Simulation summary

Formula, Space group, System, Functional, Remark, Result
surface decomposition of CH2NHC* to CH2NC* + H* on the Si termination of CoSi2(111), -, -, optB88-vdW//rev-vdW-DF2, not checked against measurements, "reaction energy relative to isolated adsorbed species, without coadsorbate interactions 0.37 eV"
amorphous InGaZnO4, -, "In atom (neighbours O at 2.12, 2.15, 2.16, 2.20 and 2.28 Å; nearest metal Ga at 3.19 Å; 2.05 Å from the defect) at an O vacancy (charge +1; the missing O was bonded to 3 In; nearest metals In at 1.9 Å, In at 2.0 Å, In at 2.2 Å, Zn at 3.1 Å and In at 3.2 Å)", LAK on r2SCAN geometries, a learned potential made the glass; it may ionize in a larger cell; this form is never the stable one in HSE06, l = 0 component of the spin population in the atom's PAW augmentation sphere 0.010 electrons; p component of the local spin magnetization in the PAW sphere 0.007 electrons; d contribution to the atomic spin moment inside the PAW sphere 0.006 electrons
HfCp2Cl2 adsorbed on bare TiN(100), -, "molecular adsorption, coverage 0.86 nm⁻²", vdW-DF2, -, closest bonding distance of adsorbate Cl to surface Ti 2.80 Å
solution-phase binding step F⁻ + [MoF4(H2O)2]⁻ ⇄ [MoF5(H2O)]²⁻ + H2O (solvent: water), -, -, PBE0-D3(BJ)/SMD//B3LYP-D4 with no outer waters, the same calculation in ωB97M-V/SMD missed its lab check; the method's mean absolute error on like measurements is 8.8 log units, log10 of the association constant at 25 °C 10.5
three-Ga-backed N dangling-bond trap near the Al2SiO5-on-GaN(0001) interface, -, "1.1 Å into the GaN from interface 2, the N face, (000-1), of GaN against Al2SiO5, total charge +1, reaction: among the atoms of N-H + H on an anion, a step that breaks N-H, Al-O, O-H, O-Al, Al-O and Al-O and forms N-H, Al-O, O-Al, Al-O, O-Al and O-H", r2SCAN + transition-state theory with a kT/h prefactor, "one path at one site in one model; a more direct path may be much lower; an end point may not be fully relaxed; more than one step, with one saddle converged; not checked against measurements", "log10 kr (s⁻¹, ZPE-corrected, T = 125 °C) -15.2; log10 kr (s⁻¹, ZPE-corrected, T = 400 °C) -3.5"
"Si(111), with one H on each top Si atom", -, "etch step (*Si)3Si• + CH2F2(g) → (*Si)3SiF + CH2F(g) (the dangling bond taking F from CH2F2), 1.15 nm² cell", HSE06-D3(BJ)//r2SCAN+rVV10, this method missed its lab check on barriers; semilocal DFT tends to lower or remove radicals' barriers, "Ea (from the adsorbed state) 1.24 eV; energy of the transition state with respect to the infinitely separated reactants 1.07 eV; reverse barrier from the adsorbed products 1.69 eV; overall barrier height (greatest energy of any state above any preceding one, desorption steps included) 1.24 eV"
Ca-Hf co-doped wurtzite GaN with 8.33% Ca and 8.33% Hf on the cation sites, -, "(0001) film, biaxial strain ε = -2%, one quasi-random cation arrangement in a Ga40Ca4Hf4N48 cell", r2SCAN+rVV10, -, mass density 6.394 g/cm^3; effective IR-active phonon frequency for E ⊥ c 548 1/cm; effective polar phonon frequency (∥ c) 496 1/cm
polar orthorhombic (Pca21) ZrO2 with Sc on 6.25% of the cation sites and compensating vacancies on 1.56% of the O sites, -, "0% biaxially strained (111) film, disorder represented by a single Zr30Sc2O63 SQS, concerted polarization flip along the tetragonal pathway", LDA, the same calculation in r2SCAN+rVV10 missed its lab check; real films switch at far lower fields, "homogeneous-switching coercive field from the path's steepest slope, forward 8.4 MV/cm; backward intrinsic coercive field (maximum-slope estimate from the switching path) 7.4 MV/cm"
elementary step MoO(OH)I2* + H* → MoOI2* + H2O* on Mo(321), -, -, r2SCAN+rVV10//rev-vdW-DF2, "the same calculation in rev-vdW-DF2 missed its lab check; a bond is so stretched that an adsorbate may be little more than its pieces; the path may rise further; the barrier may be far too high, as the path may not begin at the reactant's lowest pose; only an estimate, as no saddle converged", activation barrier with respect to the separately adsorbed reactants 2.09 eV
"ZnO (wurtzite), Be content 50% of cation sites", -, "fully relaxed, single Zn24Be24O48 SQS", r2SCAN+rVV10, not checked against measurements; functionals disagree widely, electromechanical coupling factor kt² 2.1 %
Ir, Fm-3m, pure shear stress on the (111) plane in the [1-10] direction, PBEsol, -, Cauchy shear stress at 1.4% shear strain 3.03 GPa; Cauchy shear stress at 3.5% shear strain 7.52 GPa; Cauchy shear stress at 7% shear strain 14.4 GPa; Cauchy shear stress at 10.5% shear strain 20.0 GPa
In-Ga-O in the amorphous phase (In:Ga at. ratio 1:1), -, "O atom (neighbours Ga at 1.85 Å (which has 6 O), Ga at 1.96 Å (5 O), In at 2.01 Å (5 O); 2.88 Å from the defect) at an O vacancy holding one H (charge -1; as H on metal; the missing O was bonded to 1 In and 2 Ga; nearest metals Ga at 1.9 Å, Ga at 2.1 Å, In at 2.2 Å, In at 3.5 Å and Ga at 3.7 Å)", r2SCAN, "not checked against measurements; a learned potential made the glass; metals trap two of the electrons, and in HSE06 such forms are almost never as stable as charge +1; without the cell's charged background, about 0.2 eV higher per unit of positive charge; with the core hole its sign may differ", initial-state chemical shift of the O 1s binding energy from its mean in the defect-free film -0.50 eV; change in the atom's initial-state O 1s binding energy on introducing the defect -0.78 eV
"O vacancy with extra NH, near the a-HfO2/a-In2O3 interface", -, "within non-crystalline HfO2, 0.0 Å from interface no. 1", r2SCAN, one site in one model; a metastable level in HSE06; the glass itself may hold the carrier; the same calculation in HSE06 missed its lab check, +1/0 CTL referenced to the VBM of amorphous In2O3 0.25 eV
"hydroxylated monoclinic ZrO2(-111), with 2.3 terminal OH, 2.3 bridging OH and 2.3 H2O per nm²", -, "reaction O-H* + GaMe3 → O-GaMe2* + CH4 (first ligand exchange), 1.33 nm² cell", rev-vdW-DF2//r2SCAN+rVV10, not checked against measurements, "energy of reaction between isolated reactants and isolated products -1.82 eV; reaction energy to the adsorbed product state, referenced to the separated reactants, before desorption -2.05 eV; desorption energy of the gas-phase product 0.23 eV"
reaction Ti(CH3)Cl3(g) + 4 Si2Cl6(g) + 2 H2(g) → TiSi2(s) + 6 SiCl4(g) + CH4(g) + 3 HCl(g), -, -, RPBE//rev-vdW-DF2, "this method missed its lab check, putting depositions too far uphill", electronic reaction energy ΔEr 0.80 eV; reaction Gibbs energy at 200 °C with all gaseous species at partial pressures of 1 bar -0.71 eV; reaction Gibbs energy at 300 °C with all gaseous species at partial pressures of 1 bar -1.01 eV; reaction Gibbs energy at 400 °C with all gaseous species at partial pressures of 1 bar -1.30 eV
N2* → 2 N* on Ru(10-15), -, -, harmonic transition-state theory on r2SCAN+rVV10//rev-vdW-DF2, the same calculation in rev-vdW-DF2 missed its lab check on barriers, "200 °C forward rate constant, log10(k/s⁻¹) 6.8; 300 °C forward rate constant, log10(k/s⁻¹) 7.9; 400 °C forward rate constant, log10(k/s⁻¹) 8.7; log10 of the reverse rate coefficient in s⁻¹ per surface site at 300 °C, for unit coverages of the reacting species -4.1; log10 γ at 300 °C, γ = reaction probability per gas-surface collision 0.0"
"methylated amorphous SiO2 (a model of SiOCH), with 2.8 Si-CH3 and 1.4 OH per nm²", -, "reaction O-H* + MoO2Cl2 → O-MoO2Cl* + HCl at a full inhibitor layer of butylphosphonic acid (bound by BuPO3H2 + OH* → PC4H10O3* + H2O; 0.7 per nm²), 1.45 nm² cell, gas at 10 Pa", transition-state theory on ωB97M-V//r2SCAN+rVV10, not checked against measurements; an unconfirmed saddle; one patch of a glass that a learned potential made; the slab may have a lower form; with estimated vibrations, log10 of the rate constant from the adsorbed state in s⁻¹ at 400 °C 0.8
ordered Ge0.25Si0.75, P-4m2, "vanadium-for-Si substitution, at the 2g position of the ordered alloy, a site surrounded by 2 Si and 2 Ge atoms at 2.38 Å on average, under growth where the defect forms most readily, with V and Si chemical potentials of -1.39 and 0 eV relative to their elemental values", r2SCAN with HSE06 band edges, not checked against measurements, formation energy in the +1 charge state with the Fermi level at the valence band maximum 4.20 eV; formation energy in the 0 charge state with the Fermi level at the valence band maximum 3.81 eV; formation energy in the -1 charge state with the Fermi level at the valence band maximum 4.03 eV; defect formation enthalpy with the Fermi energy at midgap 3.57 eV
amorphous 2:1:2 indium-gallium-zinc oxide, -, "Zn atom (with a share of the trapped electrons; neighbours O at 1.97, 1.99 and 2.43 Å; nearest metal Zn at 2.42 Å; 3.52 Å from the defect) at interstitial H (charge -1; as a hydroxyl; nearest metals Zn at 2.6 Å, In at 2.7 Å, In at 2.7 Å, In at 2.8 Å and Zn at 3.0 Å)", r2SCAN, "such values missed their lab check; a learned potential made the glass; metals trap two of the electrons, and in HSE06 such forms are almost never as stable as charge +1; includes a lasting rearrangement of the glass; the sign means little, as η is near 1", ⁶⁷Zn C_Q 31.6 MHz; quadrupolar asymmetry 0.85
adsorbate-free Y2O3(111) (bixbyite), -, "reaction Y* + HfCl4(g) → [1 Hf in Y's place, with 1 Cl adsorbed]* + YCl3(g) at a top Y atom (originally bonded to 5 O), 1.94 nm^2 surface supercell", r2SCAN+rVV10, not checked against measurements, conversion reaction energy -2.01 eV
Ca2MgPt2, Immm, "r2SCAN structure, axes a < b < c", r2SCAN + SOC, -, "specific Sharvin conductance, (111) plane 0.505 ×10¹⁵ S/m²"
rutile MgF2, P4_2/mnm, B interstitial, G0W0@r2SCAN + r2SCAN relaxation energies, a lower state may be missing; an unsure finite-size correction; a charge may not be stable; the host's gap may be too narrow; not converged with the cell's size; not checked against measurements, E(+3/+2) - E_VBM 7.72 eV; E(+2/+1) - E_VBM 7.53 eV
1L MoS2 covered by amorphous HfO2, -, Hf atom (bonded to 7 O at 2.09 to 2.32 Å; 5.5 Å into the amorphous HfO2 from the interface) in a stack, HSE06 on HSE06+D3(BJ) geometries, one small model of the interface, q_IAO(Hf) in the ground state 1.56 e
bond scission in a free Cd(OH) molecule yielding Cd and OH, -, -, PBE0-D3(BJ)//ωB97X-D3(BJ), not checked against measurements, energy required to break the bond at T = 0 K 1.36 eV
gaseous As(NCO)3⁺, -, "doublet, cation of: tris(isocyanato)arsine", ωB97X-D3(BJ), -, zero-point vibrational energy (ZPVE) 1.130 eV
gas-phase dissociative ionization e⁻ + SiMeI → SiMe⁺ + I + 2 e⁻, -, -, r2SCAN-D4//ωB97X-D3(BJ), not checked against measurements, thermodynamic threshold energy at 0 K 10.25 eV
gas-phase reaction [In(NEtMe)]2 → 2 In(NEtMe), -, -, r2SCAN-D4//PBE0-D3(BJ), not checked against measurements, 298 K dissociation enthalpy 115.1 kJ/mol
"a-SiC:H (42 at.% H, Si40C44H60)", -, "reaction Si-Si + NH3 → Si-NH2 + H-Si of one molecule with one Si-Si bond, at one 2.33 Å bond picked as typical, with the attacked Si bonded to 1 H, 1 C and 2 Si, and the leaving Si to 3 C and 1 Si at angles of 99°, 103° and 114° to the bond, in the product", r2SCAN+rVV10, the glass is a bond-switching model; other bonds change too, attacked-Si Bader charge 2.10 e; Bader charge of the leaving silicon 2.71 e; QTAIM charge of the molecule's N atom -1.57 e; atoms-in-molecules (AIM) net charge of the transferred hydrogen -0.76 e
an antiparallel bilayer of PtS2 in AbC AcB stacking, -, "sites lettered from the bottom, anions in capitals, doped by two symmetric gates, carriers at 300 K, atoms held fixed, steps are vacuum above minus below, each extrapolated to the plane midway between the outermost atoms", rev-vdW-DF2, the same calculation in r2SCAN+rVV10 missed its lab check, potential step ΔV at 3×10¹³ cm⁻² hole doping 94.4 mV; potential step ΔV at 1×10¹³ cm⁻² hole doping 101.4 mV; potential step ΔV at 0.3×10¹³ cm⁻² hole doping 104.0 mV; potential step ΔV at zero doping 105.2 mV; out-of-plane potential step at electron sheet concentration ns = 0.3×10¹³ cm⁻² 102.2 mV; out-of-plane potential step at electron sheet concentration ns = 1×10¹³ cm⁻² 95.5 mV
an SnS-type monolayer of GeSe, -, "at +2% strain along the armchair axis with the other axis held, relaxed from a polar start", r2SCAN+rVV10, not checked against measurements, σ_2D along the armchair direction (tensile > 0) 0.32 N/m; σ_2D along the zigzag direction (tensile > 0) 0.39 N/m
4-atom iridium nucleus on the surface of monolayer MoS2, -, lowest-energy structure lying parallel to the surface, r2SCAN+rVV10, -, minimum Ir-Ir interatomic distance in the cluster 2.34 Å; minimum distance to surface S atoms 2.15 Å; Σq_Bader over the cluster atoms 0.36 e; net spin magnetisation of the cluster by Hirshfeld partitioning 0.0 μB; adhesion energy from a single-point free-cluster reference at the supported geometry (positive if bound) 5.57 eV
gas-phase dissociative ionization e⁻ + InCl2(StBu) → InCl(StBu)⁺ + Cl + 2 e⁻, -, -, PBE0-D3(BJ)//ωB97X-D3(BJ), not checked against measurements, thermodynamic threshold energy at 0 K 10.79 eV